Calculated properties

Task: estimate the ωB97X-D3(BJ) result for gaseous SiH2(PH3)⁻ (doublet, anion of: dihydrido(phosphine)silicon).
Answer: Si-H distance (center to ligand) 1.538 Å, Si-P distance 2.680 Å, H-Si-H angle 94 degrees, smallest H-Si-P angle 92 degrees and largest H-Si-P angle 93 degrees

Q: What does HISS give for a regular O atom near the interface of amorphous SiO2 on amorphous InGaZnO4 (model 2) (4.4 Å into the amorphous InGaZnO4 from interface 2, total charge +1, reaction: O-H → H on another O, sought towards the channel's middle) (remark: one path at one site in one model; not checked against measurements)?
A: The forward barrier is 0.95 eV, the reverse barrier is 0.06 eV and the reaction energy (final less initial state) is 0.89 eV.

Q: What does B3LYP-D4/C-PCM with no outer waters give for [Fe(H2P2O7)(H2O)4]⁺(aq) (octahedral, sextet, ligand bound by 2 phosphoryl O, protonated at phosphoryl O ×2; ligand, in any protonation state: pyrophosphate)?
A: The shortest bond length from Fe to the ligand's phosphoryl O is 1.956 Å, the longest bond length from Fe to the ligand's phosphoryl O is 1.962 Å, the shortest bond length from Fe to water is 2.071 Å and the longest bond length from Fe to water is 2.092 Å.

Task: estimate the TASK on r2SCAN geometries result for the intrinsic stacking fault on (111) in AlAs (aluminium arsenide) (F-43m) (image separation of 46 Å) (remark: not checked against measurements; a shift away from the gap comes only from the repetition).
Answer: theoretical band gap narrowing -0.015 eV, valence band edge relative to the perfect crystal's 0.023 eV and conduction band edge relative to the perfect crystal's 0.038 eV